Formula; Theory; Shortest distance across the interface [angstrom]; Interface dipole potential [eV]
Ge2Sb2Te5(0001) (P-3m1) covered by PdCoO2(0001) (R-3m); r²SCAN+rVV10; 2.48; 0.11
Bi2O3(010) (P2_1/c) covered by Ag(100) (Fm-3m); r²SCAN+rVV10; 2.29; 0.72
Mg3Sb2(10-11) (P-3m1) covered by WTe2(001) (Pmn2_1); r²SCAN+rVV10; 2.98; 0.61
Fm-3m Co2MnSn(110) on I-42d CdSnP2(110); r²SCAN+rVV10; 2.11; 0.11
ZrO2(001) (P4_2/nmc) covered by NbO(100) (Pm-3m); r²SCAN+rVV10; 2.02; -1.40
GeO2(10-11) (P3_121) covered by LiTl(100) (Pm-3m); r²SCAN+rVV10; 1.88; -1.47
SrZrO3(001) (Pnma) covered by Hf2S(0001) (P6_3/mmc); r²SCAN+rVV10; 2.12; 2.15
Pmmn Cu3Sn(001) on I4/mmm Sr2TiO4(110); r²SCAN+rVV10; 2.00; 1.02
Te(10-10) (P3_121) covered by Zr2Ni(101) (I4/mcm); r²SCAN+rVV10; 2.46; -0.86
Fd-3m YPt2(100) on Pnma Sr2Sn(001); r²SCAN+rVV10; 2.65; 1.91
Sr3SiO(100) (Pnma) covered by TaAs2(20-1) (C2/m); r²SCAN+rVV10; 2.48; 2.95
CaHCl(001) (P4/nmm) covered by AuSn(0001) (P6_3/mmc); r²SCAN+rVV10; 3.50; -0.03
I4/mcm Ta2Ni(211) on Fm-3m MgS(100); r²SCAN+rVV10; 2.27; 1.99
SnS(100) (Pnma) covered by TaN(10-11) (P-6m2); r²SCAN+rVV10; 2.44; 0.73
Fm-3m ScSb(100) on F-43m GaAs(110); r²SCAN+rVV10; 2.66; -0.51
Pmmn RuB2(001) on P41212 TeO2(101); r²SCAN+rVV10; 2.03; -1.16